Task: estimate the r²SCAN result for Ca2YGa4 (space group Immm).
Answer: ρ × λ (worst axis) 67.8 ×10⁻¹⁶ Ω m²

Q: What does r²SCAN give for Pd4Au3Sn2 (space group C2/m)?
A: The ρ × λ (worst axis) is 18.7 ×10⁻¹⁶ Ω m².

Q: What does r²SCAN give for MgIrAuZn (space group Pmmm)?
A: The ρ × λ (worst axis) is 19.6 ×10⁻¹⁶ Ω m².

Task: estimate the r²SCAN result for Ca2Zn5Al3 (space group P-4m2).
Answer: ρ × λ (worst axis) 14.8 ×10⁻¹⁶ Ω m²

Task: estimate the r²SCAN result for FeSn4 (space group P4/mmm).
Answer: ρ × λ (worst axis) 21.0 ×10⁻¹⁶ Ω m²

Q: What does r²SCAN give for ScIrSi2 (space group Pnma)?
A: The ρ × λ (worst axis) is 163 ×10⁻¹⁶ Ω m².

Task: estimate the r²SCAN result for CaMgZn2Al (space group I-4m2).
Answer: ρ × λ (worst axis) 11.0 ×10⁻¹⁶ Ω m²

Task: estimate the r²SCAN result for SrPd3Bi2 (space group C2/m).
Answer: ρ × λ (worst axis) 32.9 ×10⁻¹⁶ Ω m²

Q: What does r²SCAN give for Zr2NiAl (space group P-1)?
A: The ρ × λ (worst axis) is 26.5 ×10⁻¹⁶ Ω m².

Task: estimate the r²SCAN result for Sc2HfPt2 (space group P4/mbm).
Answer: ρ × λ (worst axis) 18.9 ×10⁻¹⁶ Ω m²

Task: estimate the r2SCAN+rVV10 result for ZnAlSn2As4 (space group I-42m).
Answer: ρ × λ (worst axis) 34.7 ×10⁻¹⁶ Ω m²

Task: estimate the r²SCAN result for Mg3PtAl3Si2 (space group P-62m).
Answer: ρ × λ (worst axis) 25.9 ×10⁻¹⁶ Ω m²

Task: estimate the r²SCAN result for YZr2Ru (space group Immm).
Answer: ρ × λ (worst axis) 16.0 ×10⁻¹⁶ Ω m²

Q: What does r2SCAN+rVV10 give for PtRhTe4 (space group P2/m)?
A: The ρ × λ (worst axis) is 34.6 ×10⁻¹⁶ Ω m².

Q: What does r²SCAN give for VAl2 (space group I41/amd)?
A: The ρ × λ (worst axis) is 57.3 ×10⁻¹⁶ Ω m².

Q: What does r²SCAN give for Gd3Pt4 (space group R-3)?
A: The ρ × λ (worst axis) is 35.3 ×10⁻¹⁶ Ω m² and the current spin polarization is -6 %.